monoclinic CaCoAsO4F (No. 15), neutral vacancy on the Ca sublattice (V_Ca), 32 atoms/cell by DFT-r2SCAN -> mean outward shift of the defect site's first shell of neighbours 0.153 Å, largest shift of a host atom 0.236 Å
trigonal Ti2Sn3S8Se2 (No. 156), neutral antisite Sn on the Ti sublattice (Sn_Ti) (site 2 of 2), 45 atoms/cell by r2SCAN+D3(BJ) -> mean outward shift of the defect site's first shell of neighbours 0.099 Å, largest shift of a host atom 0.105 Å
orthorhombic HfCoSi (No. 62), neutral antisite Si on the Hf sublattice (Si_Hf), 24 atoms/cell by DFT-r2SCAN -> mean outward shift of the defect site's first shell of neighbours -0.025 Å, largest shift of a host atom 0.162 Å
tetragonal ordered Sc3Ga0.25Al0.75 (No. 123), neutral vacancy on the Sc sublattice (V_Sc) (site 5 of 5), 32 atoms/cell by DFT-r2SCAN -> mean outward shift of the defect site's first shell of neighbours -0.017 Å, largest shift of a host atom 0.150 Å
orthorhombic Sc3Ge4 (No. 63), neutral antisite Ge on the Sc sublattice (Ge_Sc) (8-fold site), 42 atoms/cell by DFT-r2SCAN -> mean outward shift of the defect site's first shell of neighbours 0.021 Å, largest shift of a host atom 0.406 Å
Sc2In3N5 (R3m), neutral In vacancy (site 1 of 3), 30-atom cell by DFT-r2SCAN -> mean outward shift of the defect site's first shell of neighbours 0.275 Å, largest shift of a host atom 0.306 Å
tetragonal TaNi14Ga (No. 123), neutral vacancy on the Ni sublattice (V_Ni) (site 3 of 5), 32 atoms/cell by DFT-r2SCAN -> mean outward shift of the defect site's first shell of neighbours -0.024 Å, largest shift of a host atom 0.031 Å
Nb2RhAl3 (P63/mmc), neutral Rh vacancy, 36-atom cell by DFT-r2SCAN -> mean outward shift of the defect site's first shell of neighbours -0.100 Å, largest shift of a host atom 0.123 Å